Simulation summary

| formula | symmetry | system | method | remark | minimum optical phonon frequency ω_min at the Γ point (imaginary modes negative) [1/cm] |
|---|---|---|---|---|---|
| GeI5La3 | P-1 | - | PET-OMAD-S (machine-learned potential) | - | 16.78 |
| Bi2SeTe2 | - | isolated sheet | PET-OMat-S+D3(BJ) (machine-learned potential) | - | 38.04 |
| GaIn3S4 | I-42m | - | GGA-PBEsol | - | -47.62 |
| GeSi3 | Pmc21 | under +4.5% shear between [001] and [100] | PET-MAD-S 1.6 (machine-learned potential) | - | 83.67 |
| BiI2S2Sb | Pmn21 | - | DFT-LDA | - | 32.65 |
| GaSb (gallium antimonide) | I-4m2 | -0.75% [110] uniaxial strain | GGA-PBEsol | - | 53.96 |
| Hf2LaO6Rb | P4/mmm | - | MACE-MPA-0 (machine-learned potential) | - | -75.51 |
| CGeNb2 MAX phase | P63/mmc | - | SevenNet-0 (machine-learned potential) | - | 64.27 |
| δ′-niobium nitride | P63/mmc | +1% [0001] uniaxial strain | PET-OMAD-S (machine-learned potential) | - | 183.8 |
| Ge2SiTa | P3m1 | - | MACE-MPA-0 (machine-learned potential) | doubtful: it relaxed to a cell whose proportions differ from the given one's by over 8% | -42.27 |
| Al3Co | Pm-3m | -1.5% [111] uniaxial strain | GGA-PBEsol | - | 146.5 |
| GeO8Si2Zr | Imm2 | - | MACE-MPA-0 (machine-learned potential) | - | -205.7 |